First-principles data

With r2SCAN, we obtain for B_i diffusion in vanadium nitride V2N in P-31m, #162 (transition state (highest barrier) for 3D diffusion, B surrounded by 6 V, host N off its lattice positions) a minimum B-V distance of 2.01 Å and a distance from B to the nearest ideal N lattice site (vacant) of 0.10 Å.